Computed values

- MgNi2Si2 (magnesium nickel silicide) (space group I4/mmm): DFT-r2SCAN volumetric mass density 4.75 g/cm3, energy relative to the most stable decomposition products 51 meV atom⁻¹, atomization energy per atom 4.47 eV per atom, Fermi-level density of states 0.47 per eV per atom
- TlAuS2 (space group C2/m): DFT-HSE06 theoretical band gap 0.11 eV
- Tl2AgTaS4 (thallium silver tantalum sulfide) (space group Fddd): r²SCAN+rVV10 net magnetization 0.00 μ_B/atom
- ZnCo(SeO3)2 (space group P21/c): r²SCAN+U net magnetization 0.00 μ_B/atom